Simulation summary

| crystal | method | remark | result |
|---|---|---|---|
| gas-phase reaction [In(NEtMe)]2 → 2 In(NEtMe) | PBE0-D3(BJ) | not checked against measurements | ΔH_298K of dissociation 109.9 kJ mol⁻¹; ΔS of reaction at T = 298 K and p = 1 bar 190 J/(mol K) |
| gas-phase reaction Sc2Cl6 → 2 ScCl3 | RPBE//PBE0-D3(BJ) | not checked against measurements | dissociation enthalpy (T = 298 K) 145.7 kJ mol⁻¹ |
| gas-phase reaction [Mg(SiH3)2]2 → 2 Mg(SiH3)2 | CCSD(T)//PBE0-D3(BJ) | not checked against measurements | ΔH_298K of dissociation 92.3 kJ mol⁻¹ |
| gas-phase reaction [In(nPr)3]2 → 2 In(nPr)3 | r²SCAN-D4//PBE0-D3(BJ) | the dimer is a loose pair | ΔH_298K of dissociation 31.9 kJ mol⁻¹ |